Q: What does r²SCAN+rVV10 give for GaCdPd10As2 [Pmmm] (+1% (100) biaxial strain)?
A: The density of states within about 0.4 eV of the Fermi level is 0.297 states/eV per atom.

Q: What does r²SCAN give for C14H18Br2At2N2 [P-1] (remark: doubtful)?
A: The lattice constant a is 7.714 Å, the lattice constant b is 8.409 Å and the mean distance from the At site to its first shell of neighbours is 2.989 Å.

Q: What does rev-vdW-DF2 give for CrSCl [Pmmn] (+1% biaxial strain in the (001) plane, other dimensions held)?
A: The net magnetic moment is 1.00 μB/atom.

Q: What does HISS give for LaMgSrBaTe4 [P2/m]?
A: The density of states within about 0.2 eV of the Fermi level is 0.327 states/eV per atom.